First-principles data

According to r2SCAN+rVV10, initially bare monoclinic WO3(001), after adsorbing 3.7 HF per nm² (1.08 nm² cell) (remark: from a provisional projection) has a mean ICOHP of the intact back bonds to O before the modification (surface W bonded to 1 F of the added atoms) of -6.62 eV and a mean ICOHP of the intact back bonds to O after the modification (surface W bonded to 1 F of the added atoms) of -6.97 eV.
According to r2SCAN+rVV10, initially bare α-Al2O3(0001), after replacing 7.3 O per nm² by S (1.37 nm² slab cell) (remark: a rebuilt layer, which a real surface needn't reach; from a provisional projection) has a mean ICOHP of the intact back bonds to O before the modification (surface Al bonded to 1 S of the added atoms) of -5.02 eV and a mean ICOHP of the intact back bonds to O after the modification (surface Al bonded to 1 S of the added atoms) of -5.29 eV.